First-principles data

1. MgAgAs-type PtTiGe: the study of doping limits (r2SCAN, against HSE06's band edges) CBM energy minus n-type Fermi-level pinning energy 0.02 eV, p-type pinning level E_pin − E_VBM -0.31 eV, larger of the n-type and p-type doping limits 0.02 eV
2. Bi3AsTe6 (R3m, No. 160): the study of doping limits (r2SCAN+rVV10, against HSE06's band edges) CBM energy minus n-type Fermi-level pinning energy 0.12 eV, p-type pinning level E_pin − E_VBM 0.12 eV